First-principles data

the aqueous oxidation of the Ge-H bond of GeH(SiH3)(OH)-H (a cluster model of SiGe) by peracetic acid, 3 further explicit waters, etchant at 1 mol/L, one-step oxidation; ωB97M-V/SMD//B3LYP-D4 (remark: this method missed its lab check); ΔG of the reactant complex vs. separated reactants (25 °C): 21.5 kJ mol⁻¹; Gibbs free energy of the product complex relative to the separated reactants at 25 °C: -367.1 kJ mol⁻¹